crystal & system & functional & remark & result \\
\hline
the reaction Ru(cymene)(chd)* → Ru(cymene)* + chd* on Ru(0001) & chd: 1,3-cyclohexadiene, cymene: p-cymene & harmonic transition-state theory on RPBE//rev-vdW-DF2 & the path may rise further; only an estimate, as no saddle converged; the reactant is unbound in this method, so this means little & log₁₀ of the forward rate constant kf (s⁻¹) at 200 °C 5.5; log₁₀ of the forward rate constant kf (s⁻¹) at 300 °C 6.8; log₁₀ of the forward rate constant kf (s⁻¹) at 400 °C 7.7 \\
c-[C(CHCH2)CHCH(O)CHCHCH]* + O* → c-[C(CCH2)CHCH(O)CHCHCH]* + OH* on Mo(111) & - & harmonic transition-state theory on RPBE//rev-vdW-DF2 & - & base-10 logarithm of the per-site forward rate constant in s⁻¹ at 200 °C and unit coverages 3.8; base-10 logarithm of the per-site forward rate constant in s⁻¹ at 300 °C and unit coverages 5.4; base-10 logarithm of the per-site forward rate constant in s⁻¹ at 400 °C and unit coverages 6.5; log10 of the site-normalized backward rate constant in s⁻¹ at unit coverages, 300 °C 9.5 \\